Simulation summary

Formula	Case	Functional	Remark	Result
orthorhombic Hf0.5Zr0.5O2(100) film on an amorphous SiO2 substrate	added Al atom (bonded to 5 O at 1.72 to 1.95 Å; 0.2 Å into the amorphous SiO2 from the interface) at an O vacancy with 2 Al in place of Zr and Hf beside it (charge -2; 0.8 Å into the orthorhombic Hf0.5Zr0.5O2 from the interface) in a stack	r²SCAN ΔSCF on HSE06 geometries	atoms' shifts narrowly missed their lab check; one small model of the interface; the alloy is an ordered stand-in; includes a wider rearrangement of the stack; atoms move off their sites	core-level Al 2p binding energy (from the valence band maximum of orthorhombic Hf0.5Zr0.5O2, calibrated to one measured line) 71.89 eV
Mo(110)–monoclinic HfO2(010)–Mo(110) junction with O added at an areal density of 5.6 nm⁻²	added Al atom (bonded to 5 O at 1.79 to 2.06 Å; 3.3 Å into the monoclinic HfO2(010) from the electrode's outer plane) at Al on Hf's site (3.3 Å into the monoclinic HfO2(010) from the electrode's outer plane) in a stack	LAK ΔSCF on r²SCAN geometries	atoms' shifts narrowly missed their lab check; one small model of the interface; atoms move off their sites; the oxide's binding energies are probably too high	Fermi-level-referenced Al 2p binding energy (calibrated with one measured line) 74.82 eV
monoclinic HfO2(001) between Ti3AlC(001) electrodes	Al atom (bonded to 8 Ti at 2.63 to 2.84 Å and 1 Nb at 2.65 Å; bonded to the added Nb; 0.3 Å into the electrode from the electrode's outer plane) at Nb on Hf's site (2.2 Å into the monoclinic HfO2(001) from the electrode's outer plane) in a stack	LAK ΔSCF on r²SCAN geometries	atoms' shifts narrowly missed their lab check; one small model of the interface; the stack's own moments are left out	Fermi-level-referenced Al 2p binding energy (calibrated with one measured line) 71.30 eV
a-Al2O3 between two Mo(110) contacts (6.2 extra O/nm²)	Al atom (bonded to 3 O at 1.72 to 1.77 Å and 1 C at 1.89 Å; bonded to the added C; 2.8 Å into the amorphous Al2O3 from the electrode's outer plane) at C on O's site (0.9 Å outside the electrode's outer plane) in a stack	r²SCAN ΔSCF	atoms' shifts narrowly missed their lab check; one small model of the interface; the stack has a lower, rebuilt form; includes a wider rearrangement of the stack; atoms move off their sites; the oxide's binding energies are probably too high	Fermi-level-referenced Al 2p binding energy (calibrated with one measured line) 73.56 eV